According to harmonic transition-state theory on RPBE//rev-vdW-DF2, the reaction Ru(Me-amd)2(CO)2* → Ru(CH3NC(CH3)NCH2)(Me-amd)(CO)2* + H* on Ru(10-15) precovered with 1.8 Me-amd per nm² (1.69 nm² cell, Me-amd: N,N'-dimethylacetamidinate) (remark: may be too fast, as any rise to the separated fragments isn't counted; the reactant is unbound in this method, so this means little) has a log10 k<sub>fwd</sub> (s⁻¹) at 200 °C of 6.6, a log10 k<sub>fwd</sub> (s⁻¹) at 300 °C of 7.8 and a log10 k<sub>fwd</sub> (s⁻¹) at 400 °C of 8.6.

According to harmonic transition-state theory on RPBE//rev-vdW-DF2, the elementary step N<sub>2</sub>O* → N<sub>2</sub>* + O* on PF<sub>3</sub>-covered Ir(111) with 2.9 preadsorbed PF<sub>3</sub> per nm² (in-plane cell area 1.03 nm²) (remark: the reactant is unbound in this method, so this means little) has a log10 k<sub>fwd</sub> (s⁻¹) at 200 °C of 11.3, a log10 k<sub>fwd</sub> (s⁻¹) at 300 °C of 11.6 and a log10 k<sub>fwd</sub> (s⁻¹) at 400 °C of 11.8.

According to harmonic transition-state theory on r2SCAN+rVV10//rev-vdW-DF2, the reaction Rh(Me-amd)(CO)2* → Rh(CO)2* + Me-amd* on Rh(111) precovered with 10.2 H per nm² (1.57 nm² cell, Me-amd: N,N'-dimethylacetamidinate) (remark: the same calculation in rev-vdW-DF2 missed its lab check on clean surfaces' barriers; a ligand is bound by another atom than usual; the barrier may be far too high, as the path may not begin at the reactant's lowest pose; DFT didn't follow the whole path; the slab's lower magnetic state isn't used; may be too fast, as any rise to the separated fragments isn't counted) has a log10 k<sub>fwd</sub> (s⁻¹) at 200 °C of 8.8, a log10 k<sub>fwd</sub> (s⁻¹) at 300 °C of 9.4 and a log10 k<sub>fwd</sub> (s⁻¹) at 400 °C of 9.9.

At the harmonic transition-state theory on r2SCAN+rVV10//rev-vdW-DF2 level, the reaction Al(CH3)* → Al* + CH3* on Al-terminated Al3Ta(110) precovered with 17.2 Al per nm² (1.4 nm² cell) (remark: the same calculation in rev-vdW-DF2 missed its lab check on clean surfaces' barriers; the saddle has no imaginary mode on a rigid slab) shows a log10 k<sub>fwd</sub> (s⁻¹) at 200 °C of 2.0, a log10 k<sub>fwd</sub> (s⁻¹) at 300 °C of 3.7 and a log10 k<sub>fwd</sub> (s⁻¹) at 400 °C of 4.8.

At the harmonic transition-state theory on rev-vdW-DF2 level, the reaction Mo(CH2CHCH2)Cp(CO)2* + O* → Mo(CH2CHCH2)(CO)2* + cyclo[CH(O)CHCHCHCH]* on Mo(110) precovered with 4.6 O per nm² (1.75 nm² cell) (remark: this method missed its lab check on clean surfaces' barriers; the barrier may be too low, as DFT didn't follow the whole path; DFT didn't follow the whole path; may be too fast, as any rise to the separated fragments isn't counted) shows a log10 of the forward rate constant in site⁻¹ s⁻¹ at 200 °C and unit coverages of -25.4, a log10 of the forward rate constant in site⁻¹ s⁻¹ at 300 °C and unit coverages of -18.8 and a log10 of the forward rate constant in site⁻¹ s⁻¹ at 400 °C and unit coverages of -14.1.